{"compound": "ordered Hf₀.₅Ti₀.₅O₂", "space_group": "Pmn2₁", "system": "(100) slab, 3.9 Å slab", "method": "PBEsol+U", "remark": "doubtful: it includes the strain energy of another functional's geometry", "surface energy per unit area [J m-2]": 0.6}